First-principles data

At the HSE06 on r2SCAN+rVV10 geometries level, O substituting for N at the 180° domain wall on (10-10) in wurtzite GaN (IDB* boundary (zigzag), defect carrying charge +1, sheet density of one defect per 99 Å²) (remark: not checked against measurements; uncorrected for its images' field, which can attract the wall) shows a defect-to-DW binding energy (positive means attraction) of 0.197 eV and a magnitude of the defect energy difference between the two domains of 0.000 eV.

According to DFT (PBEsol), hexagonal LuNi4B [P6/mmm, no. 191] (cell and coordinates from the r²SCAN meta-GGA) has a product of bulk resistivity and electron mean free path for current along a, with constant mean free path of 22.1 ×10⁻¹⁶ Ω m², a ρ₀λ product along c (constant mean free path approximation) of 9.03 ×10⁻¹⁶ Ω m² and a ρλ product (constant mean free path, from the direction-averaged conductivity) of 14.9 ×10⁻¹⁶ Ω m².

According to r2SCAN+rVV10, the reaction Hf-O-H* + GaMe3 → Hf-O-GaMe2* + CH4 (next cycle's ligand exchange; following O-H* + HfCl4 → O-HfCl3* + HCl and then O-HfCl3* + H2O → O-HfCl2(OH)* + HCl and then O-HfCl2(OH)* + H2O → O-HfCl(OH)2* + HCl and then O-HfCl(OH)2* + H2O → O-Hf(OH)3* + HCl; the grafted Hf is bonded to one O and one OH of the surface) on α-cristobalite SiO2(101) with 4.9 single silanols per nm² (1.63 nm² cell) (remark: this method missed its lab check on barriers) has an Ea (relative to the adsorbed state) of 0.74 eV, a TS energy vs. separated reactants of -0.15 eV, a ΔE‡_rev (adsorbed products) of 1.44 eV and a maximum uphill energy along the full pathway through desorption, from any state to any later one of 0.74 eV.

According to LAK on r2SCAN geometries, an O atom (bonded to 2 Ga and 1 Zn; 3.05 Å from the defect) at an O vacancy (charge +2; the missing O was bonded to 1 Ga and 3 Zn; nearest metals Zn at 2.0 Å, Zn at 2.3 Å, Zn at 2.5 Å, Ga at 3.2 Å and Ga at 3.2 Å) in amorphous oxide of Ga and Zn in the atomic ratio 1:1 (remark: such values missed their lab check; a learned potential made the glass; includes a lasting rearrangement of the glass) has a ¹⁷O C_Q of 4.71 MHz.

At the r2SCAN+rVV10 level, Mo(NMe2)4 adsorbed on bare W(110) (coverage 0.88 per nm², reacted: split into MoC8H22N4 (on W) and 2 × H (on W), 3 C-H bonds opened and 1 Mo-H bond formed) (remark: this method missed its lab check; other products may be lower) shows a reactive adsorption energy relative to the gas-phase molecule (negative = exothermic) of -6.94 eV.

At the HSE06-D3(BJ)//r2SCAN+rVV10 level, the reaction O-H* + HfCp(OMe)3 → O-Hf(OMe)3* + CpH (HfCp(OMe)3 = (cyclopentadienyl)trimethoxohafnium) on β-Si3N4(0001) with 6.0 OH and 6.0 NH per nm² (1.50 nm² cell) (remark: r2SCAN+rVV10 missed its lab check on barriers; a higher saddle may lie on the way; the slab has a lower form) shows an activation energy Ea referenced to the adsorbed state of 1.13 eV and an apparent activation energy relative to the separated reactants of -0.08 eV.

At the r2SCAN-D4//PBE0-D3(BJ) level, the gas-phase reaction Ru(EtCp)Me(CO)2 → RuMe(CO)2 + EtCp (remark: not checked against measurements) shows a bond dissociation enthalpy at 298 K of 394.6 kJ mol⁻¹.

At the HSE06 hybrid DFT level, a Fe atom occupying a Hf lattice site (Fe_Hf) in monoclinic HfZrO4 [Pc, no. 7] (ordered alloy, ground-state structure in each charge state) (remark: the supercell may bias an open shell's anisotropy; not checked against measurements) shows a lowest eigenvalue of the elastic dipole tensor in charge state -2, with the Fermi level at the VBM (positive for lattice expansion) of 0.4 eV, an elastic dipole tensor, middle principal component, q = -2, EF at VBM, positive if the defect expands the lattice of 7.3 eV and an elastic dipole tensor, max. principal value (q = -2, EF at VBM, > 0 for expansion) of 7.8 eV.

According to r2SCAN-D4/SMD//B3LYP-D4 with 12 explicit outer waters, [Ga(C3H2O4)(H2O)4]⁺(aq) = [Ga(C3H2O4)(OH)(H2O)3](aq) + H⁺(aq) (ligand, in any protonation state: malonate) (remark: the same calculation in ωB97M-V/SMD missed its lab check; the method's mean absolute error on like measurements is 2.6 log units) has a −log₁₀ Ka (T = 25 °C) of 3.6.

At the r2SCAN meta-GGA level, an O atom (bonded to 2 In and 1 Zn; to 3 In and 1 Zn without the defect; 3.04 Å from the defect) at an O vacancy holding one H (charge +1; as H on metal; the missing O was bonded to 1 In and 2 Zn; nearest metals Zn at 2.0 Å, Zn at 2.2 Å, In at 2.5 Å, Zn at 3.0 Å and In at 3.1 Å) in In-Ga-Zn oxide (amorphous, 2:1:3 metal atomic ratio) (remark: such values missed their lab check; a learned potential made the glass) shows a ¹⁷O C_Q of 5.55 MHz and an asymmetry parameter η of the electric field gradient tensor of 0.07.

At the RPBE on rescaled r2SCAN geometries level, a self-supporting film (orientation (111), thickness 4.01 nm) of cubic Al3Sc [Pm-3m, no. 221] (conduction along [1-21] at 300 K, 17 atomic planes thick) (remark: not checked against measurements) shows a ballistic conductance per unit width G/W of 20.9 G₀/nm, a conductance per unit cross-section in the ballistic limit of 0.399 ×10¹⁵ S/m², a bulk-normalized ballistic conductance per area of 0.718 and an electrical conductivity normalized to the bulk value for the same constant relaxation time of 0.521.

At the DD-PBE0 on HSE06 geometries level, B on Si's site next to Zn on Si's site in diamond cubic Si [Fd-3m] (charge 0, spin 1/2, about Cs symmetry, nucleus: Si with 4 Si at 2.35 to 2.37 Å, 2.35 Å from the atom with the most spin, mean of 2 alike) (remark: the ground state is unsure; probably depends on the cell's size; the isotropic part lacks core polarization) shows an isotropic hyperfine constant a(²⁹Si) of -4.35 MHz and a b(²⁹Si) (A∥ = a + 2b) of -4.49 MHz.

At the HSE06 hybrid DFT level, a N interstitial (N_i) in rutile GeO2 (lowest-energy state along the hop path) (remark: not checked against measurements) shows a relaxation volume ΔV_rel of the +1 charge state, Fermi energy at the valence band edge of 12.1 Å^3 and a defect relaxation volume in charge state +1 at EF = E_CBM of 20.6 Å^3.

According to harmonic transition-state theory on rev-vdW-DF2, the reaction Ru(cymene)* → Ru* + cymene* on Ru(10-11) (cymene: p-cymene) (remark: this method missed its lab check on barriers; the path may rise further; only an estimate, as no saddle converged) has a log10 k_fwd (s⁻¹) at 200 °C of 1.8, a log10 k_fwd (s⁻¹) at 300 °C of 3.8, a log10 k_fwd (s⁻¹) at 400 °C of 5.2 and a log10 of the reverse rate coefficient in s⁻¹ per surface site at 300 °C, for unit coverages of the reacting species of 0.9.

According to r2SCAN+rVV10, a rearranged, initially bare monoclinic HfO2(001) surface at an adsorbed HF coverage of 2.8 nm⁻² (lateral cell area of 1.05 nm²) (remark: a rebuilt layer, which a real surface needn't reach) has a number of cleaved back bonds in the supercell of 1.

According to r2SCAN with half a core hole, an O atom (neighbours Ga at 1.88 Å (which has 4 O), Ga at 1.95 Å (4 O), Ga at 2.02 Å (4 O); 1.68 Å from the defect) at an O vacancy (charge +2; the missing O was bonded to 1 In and 2 Ga; nearest metals Ga at 1.9 Å, Ga at 2.0 Å, In at 2.4 Å, Ga at 3.3 Å and Ga at 3.5 Å) in amorphous InGaZnO4 of low density (4.75 g/cm³) (1 eV broadening, energy scale calibrated to ZnO's measured peak) (remark: such values missed their lab check; a learned potential made the glass) has an oxygen K-edge XAS onset (0.25 Mb cross-section threshold) of 532.23 eV, a center of gravity of the O K-edge absorption from 528 to 548 eV of 539.07 eV, a photon energy of the 1st of 3 absorption maxima at the oxygen K edge of 535.4 eV, an E_peak (O K-edge XAS, 2nd of 3 peaks) of 538.8 eV and an energy of the 3rd of 3 peaks in the O K-edge XAS spectrum of 542.1 eV.

At the binary-encounter-Bethe (BEB) theory on Hartree-Fock orbitals with an ωB97M-V threshold level, gaseous MoCp(NO) (name: (cyclopentadienyl)(nitrosyl)molybdenum) (remark: not checked against measurements; its ionization threshold is unsure; Hartree-Fock's electronic state may differ from DFT's; a ground state's spin is unsure; spin-contaminated) shows a peak electron-impact TICS of 18.1 Å² and an electron energy at the ionization cross section maximum of 78 eV.

According to r2SCAN meta-GGA, F on O's site in amorphous In-Ga-Zn oxide (In:Ga:Zn = 5:1:3) (at an O site originally bonded to Zn at 1.99 Å, In at 2.05 Å, In at 2.09 Å) (remark: a learned potential made the glass; not checked against measurements; one site in one model) has a reaction energy ΔE for V_O (charge 0) + ½F2 → filled site (charge +1) with EF at the conduction band minimum (negative if favourable) of -4.88 eV and a reaction energy ΔE for V_O (charge +2) + ½F2 → filled site (charge +1) with EF at the conduction band minimum (negative if favourable) of -4.43 eV.

According to LAK ΔSCF on r2SCAN geometries, an In atom (with a share of the trapped electrons; neighbours O at 2.13, 2.18, 2.21, 2.22 and 2.62 Å; nearest metal In at 2.93 Å; 2.56 Å from the defect) at interstitial H (charge -1; as a hydroxyl; nearest metals Zn at 2.5 Å, In at 2.6 Å, In at 2.7 Å, Zn at 2.8 Å and In at 2.8 Å) in amorphous In-Zn oxide (In:Zn = 1:1) (remark: not checked against measurements; a learned potential made the glass; it may ionize in a larger cell; metals trap two of the electrons, and in HSE06 such forms are almost never as stable as charge +1; includes a lasting rearrangement of the glass; without the cell's charged background, about 0.2 eV higher per unit of positive charge) has an In 3d binding energy relative to the average for indium in the defect-free film of -0.36 eV.

According to r2SCAN meta-GGA, a Cd atom occupying an Al lattice site (Cd_Al) in 2H-AlN (spin magnetic moments of 2 and 1 μB in charge states +1 and 0, respectively) (remark: such barriers missed their lab check, and real ones can be far lower) has a classical hole capture barrier at charge 0 from the configuration coordinate diagram of 0.08 eV and a Marcus barrier for valence-band hole capture by the 0 charge state of 0.08 eV.

According to r2SCAN + SOC, tetragonal CoPdP [P4/nmm, no. 129] (cell and coordinates from the r²SCAN meta-GGA) has a Fermi velocity averaged over the Fermi surface of 4.05 ×10⁵ m/s.

At the PBE0-D3(BJ)/SMD//B3LYP-D4 level, the aqueous reaction CH3C(O)OOH + SiF3(SiH3) → CH3COOH + SiF3(OSiH3) (undissociated molecules at 1 mol/L in pure water, no explicit solvent) (remark: checked against only a few measurements) shows a ΔrG(25 °C) of -511.5 kJ mol⁻¹.

At the HSE06 on r2SCAN+rVV10 geometries level, Pca2₁ Hf0.5Zr0.5O2 with 6.25% Y on cation sites, compensated by vacancies on 1.56% of O sites (epitaxial constraint: polar phase (111), biaxial strain -3%, orientation of lowest energy for this phase, 1 SQS, Hf15Zr15Y2O63) (remark: not checked against measurements) shows a ΔE_HOMO relative to the polar Pca2_1 film, aligned at the anions of -0.01 eV and an E_CBM − E_CBM(polar Pca21 film), aligned at the anions of 0.00 eV.

At the ωB97M-V//ωB97X-D3(BJ) level, the gas-phase dissociation SbEtCl2⁺ → SbCl2 + C2H5⁺ (remark: not checked against measurements) shows a dissociation energy D_0 of 1.33 eV.

According to harmonic transition-state theory on optB88-vdW//rev-vdW-DF2, N2H4* decomposition to 2 NH2* on the (110) surface of molybdenum already carrying 2.3 cyclopentadienyl (Cp) groups per square nanometer (simulation cell of 1.75 nm² in the surface plane) (remark: the same calculation in rev-vdW-DF2 missed its lab check on clean surfaces' barriers) has a log10 k_fwd (s⁻¹) at 200 °C of 12.2, a log10 k_fwd (s⁻¹) at 300 °C of 12.4, a log10 k_fwd (s⁻¹) at 400 °C of 12.6 and a log10 of the reverse rate coefficient in s⁻¹ per surface site at 300 °C, for unit coverages of the reacting species of -13.4.

At the DFT (PBEsol) level, monoclinic (P21/c) HfO2 with uncompensated vacancies on 3.12% of the O sites (clamped to the polar phase's (111) plane at 0% biaxial strain, in its own lowest orientation, Hf32O62 cell) (remark: not checked against measurements; the monoclinic phase is strongly distorted) shows a computed energy gap (counting any defect levels) of 1.2 eV.

At the r2SCAN meta-GGA level, interstitial La (La_i) diffusion in zincblende GaAs [F-43m, no. 216] (path: the lowest for long-range travel, charge +3) (remark: this method missed its lab check) shows a migration barrier at a hydrostatic volumetric strain of -1.5% of 1.285 eV, a migration barrier at a hydrostatic volumetric strain of +1.5% of 1.237 eV, a minimum hopping barrier among orientations at ε_biaxial = -2% in the (001) plane of 1.152 eV, a minimum hopping barrier among orientations at ε_biaxial = +2% in the (001) plane of 1.142 eV, a diffusion barrier for the most favourable orientation under uniaxial [110] loading, strain -1% of 1.194 eV and a diffusion barrier for the most favourable orientation under uniaxial [110] loading, strain +1% of 1.226 eV.

According to ωB97X-D3(BJ), gaseous MoOF4 (name: tetrafluorooxomolybdenum) has a Mo–O separation of 1.632 Å, a centre-to-ligand Mo–F distance of 1.835 Å, a smallest angle subtended at molybdenum by two bonded fluorine atoms of 86 °, a largest F–Mo–F bond angle of 149 ° and a bond angle ∠(F–Mo–O) of 105 °.

At the harmonic transition-state theory on optB88-vdW//rev-vdW-DF2 level, the reaction W((CH3)3CN)(N(CH3)2)2* → W(N(CH3)2)2* + (CH3)3CN* on Si-terminated tetragonal WSi2(112) (remark: the same calculation in rev-vdW-DF2 missed its lab check on barriers) shows a log10 k_fwd (s⁻¹) at 200 °C of 0.8, a log10 k_fwd (s⁻¹) at 300 °C of 2.9, a log10 k_fwd (s⁻¹) at 400 °C of 4.4 and a log10 of the reverse rate coefficient in s⁻¹ per surface site at 300 °C, for unit coverages of the reacting species of 0.5.

According to PBE0-D3(BJ)/SMD//B3LYP-D4 with 12 explicit outer waters, the aqueous equilibrium [Cr(H2O)6]³⁺ + C6H5O7³⁻ ⇌ [Cr(C6H5O7)(H2O)3] + 3 H2O (ligand, in any protonation state: citrate) (remark: the same calculation in ωB97M-V/SMD missed its lab check; the method's mean absolute error on like measurements is 2.2 log units) has a log10 K_assoc at T = 25 °C of 22.5.

According to r2SCAN+rVV10, an N atom (bonded to 3 H, and to Al of the surface) of intact adsorbed NH3 on Al(111) (clean surface) (adsorbate coverage of 0.91 per nm²) has an internuclear distance of the nitrogen-hydrogen bond of 1.02 Å, a length of the N-Al bond to the substrate of 2.09 Å and a height above the topmost non-hydrogen atom of the adsorbate-free surface of 2.4 Å.

At the scalar-relativistic ωB97M-V level, a pair of neutral Mg and Ru atoms in vacuum (lowest electronic state obtained, classical binary collision, repulsive part of the potential only, energy in the centre-of-mass frame) (remark: not checked against measurements) shows a diffusion cross-section Q⁽¹⁾ at E = 100 eV of 3.52 Å², a diffusion cross-section Q⁽¹⁾ at E = 300 eV of 2.09 Å², a diffusion cross-section Q⁽¹⁾ at E = 1000 eV of 1.02 Å² and a diffusion cross-section Q⁽¹⁾ at E = 3000 eV of 0.487 Å².